First-principles data

- AlB2-type TiB2 (P6/mmm), lutetium-on-titanium substitution, 1 in 8: revTPSS density of states N(E) averaged over approximately EF ± 0.4 eV 0.136 states/eV per atom
- Hf2V3Fe (P6_3/mmc): PBEsol C33 271.4 GPa, C44 40.71 GPa, Hill-averaged Poisson ratio 0.356, polycrystalline longitudinal elastic wave velocity vl 4.938 km s⁻¹, S-wave velocity of the polycrystalline material 2.336 km s⁻¹, Debye temperature ΘD from the average sound velocity 316.8 K
- TaMo (I4/mmm), (110) surface, 8.0 Å film: r2SCAN nearest-neighbor distance averaged over all atoms 2.668 angstrom, vertical distance between the film's topmost and bottommost nuclei 6.159 angstrom, minimum nearest-neighbour distance 2.554 angstrom
- HfTaTi2Se8 (Cm), neutral vacancy on the selenium sublattice (site 4 of 8), 36-atom cell, from the pure elements: r²SCAN+D3(BJ) formation enthalpy 2.7 eV
- Ga5AlP6 (Pmm2), neutral P vacancy (site 3 of 4), 24-atom cell: PBEsol (remark: doubtful) cell spin magnetic moment 0.222 μ_B, largest on-site spin moment 0.025 μ_B
- AgCu2Sn4 (R-3m): PBEsol (remark: without LO-TO splitting) ω_max(Γ) 179 cm^-1
- corundum-type Ti2O3 (R-3c), cadmium-on-titanium substitution, 1 in 16: optB86b-vdW+U density of states N(E) averaged over approximately EF ± 0.4 eV 0.344 states/eV per atom
- GdFeO3-type BiMnO3, (100) surface, 5.6 Å film: PBEsol ionization potential (IP) 4.9 eV